Computed values

initially bare Mo(110), after adsorbing 4.8 Cl per nm², 0.84 nm² cell | r²SCAN+rVV10 (remark: from a provisional projection) | mean Cl-Mo ICOHP (added Cl bonded to 3 Mo) -2.03 eV | mean Cl-Mo bond order ICOBI (added Cl bonded to 3 Mo) 0.29